DFT results

r2SCAN molecular dynamics run on F- and NH-containing amorphous Si3N4 after atomic rearrangement, one impact of a neutral 5 eV H atom, normal incidence, impact parameter 1.77 Å to H (0.7 Å above the top) and 1.30 Å to N (at the top), slab at 0 K, at the instant of peak force on the projectile (remark: one trajectory, not a mean; a learned potential made the glass) finished: force on the projectile = 9.0 eV/Å, distance from the projectile to the nearest Si atom = 1.27 Å, depth of the projectile (below the host's highest atom, negative above it) = 0.37 Å, kinetic energy of the projectile = 1.51 eV